DFT results

PBEsol run on Mg8ZnCdO10 in R-3m finished: hole effective mass (harmonic mean over directions) = 1.473 m₀
PBE+D3 run on InGaAsSb in P3m1, (11-20) surface, film 6.6 angstroms in thickness (remark: doubtful: it includes the strain energy of another functional's geometry) finished: surface formation energy = 0.45 J m-2
PET-OMat-S (machine-learned potential) run on W2MoGe2Si4 in C2/m finished: bulk modulus B = 194 GPa
HSE06 run on Al5InAs6 in Cm, (010) surface, film 6.1 angstroms in thickness finished: valence band maximum below the vacuum level = 5.74 eV